First-principles data

When Rb substituting for Cs (RbCs) in Cs$_2$SrCdAs$_2$ [No. 115] (substitution level 1/8) is calculated with r²SCAN, the ΔE$_{sub}$ is 0.1 eV. We ran GGA-PBEsol on Ge substituting for As (GeAs) (4-fold site) in SrNiAs$_2$ [No. 15] (substitution level 1/16) and found that its ΔE$_{sub}$ is 0.4 eV. We ran GGA-PBEsol on O substituting for N (ON) in BaPdN [No. 131] (substitution level 1/8) and found that its ΔE$_{sub}$ is -2.7 eV. When Nb substituting for Ti (NbTi) in Cr$_2$TiTa$_2$C$_5$ [No. 160] (substitution level 1/4) is calculated with GGA-PBEsol (remark: not the ground state; doubtful: the cells may differ in a second way, such as a distortion that only some of them made, so their differences needn't come from the stated change), the ΔE$_{sub}$ is 0.4 eV. We ran r²SCAN on Ti substituting for Ta (TiTa) in Ta$_2$NbN$_3$ [No. 194] (substitution level 1/16) and found that its ΔE$_{sub}$ is -1.1 eV. We ran HSE on Li substituting for Mg (LiMg) in Ca$_2$MgS$_3$ [No. 164] (substitution level 1/4) (remark: doubtful: it includes the strain energy of another functional's geometry) and found that its ΔE$_{sub}$ is 2.6 eV. We ran DFT-LDA on Ir substituting for Pd (IrPd) in Pd$_2$In$_3$ [No. 164] (substitution level 1/12) (remark: doubtful: it includes the strain energy of another functional's geometry) and found that its ΔE$_{sub}$ is 0.8 eV. When Co substituting for Ge in chalcopyrite CdGeP2 [I-42d] (1 in 8) is calculated with r²SCAN, the ΔE$_{sub}$ is 1.2 eV. When Sn substituting for Al (SnAl) in Co$_4$PtNiAl$_2$ [No. 12] (substitution level 1/8) is calculated with GGA-PBEsol, the ΔE$_{sub}$ is 1.2 eV. When F substituting for B (F$_{\mathrm{B}}$) in VB$_2$ [No. 164] (substitution level 1/36) is calculated with PET-MAD-S 1.6 (machine-learned potential), the ΔE$_{sub}$ is 2.3 eV. When Ni substituting for Mo (NiMo) (site 1 of 2) in β′-MoO$_3$ (substitution level 1/8) is calculated with r2SCAN+rVV10 (remark: doubtful: it includes the strain energy of another functional's geometry), the ΔE$_{sub}$ is 9.3 eV. We ran r2SCAN+D3(BJ) on Si substituting for Bi (SiBi) in BiSe$_2$ [No. 2] (substitution level 1/12) (remark: doubtful: it includes the strain energy of another functional's geometry) and found that its ΔE$_{sub}$ is 1.4 eV. We ran DFT-LDA on Ge substituting for Sb (GeSb) (site 2 of 2) in In$_3$AlAs$_2$Sb$_2$ [No. 156] (substitution level 1/8) (remark: doubtful: it includes the strain energy of another functional's geometry) and found that its ΔE$_{sub}$ is 0.3 eV. We ran HSE on Ca substituting for La (CaLa) (15-fold site) in La$_2$Zn$_5$Sn [No. 11] (substitution level 1/8) (remark: doubtful: it includes the strain energy of another functional's geometry) and found that its ΔE$_{sub}$ is 0.9 eV. When As substituting for Ge in Ta6AlGe [Pm-3] (1 in 4) is calculated with MACE-MPA-0 (machine-learned potential), the ΔE$_{sub}$ is 0.1 eV. When Ag substituting for Mg (AgMg) (12-fold site) in anticotunnite Mg$_2$Si (substitution level 1/16) is calculated with DFT-LDA (remark: doubtful: it includes the strain energy of another functional's geometry), the ΔE$_{sub}$ is -0.1 eV.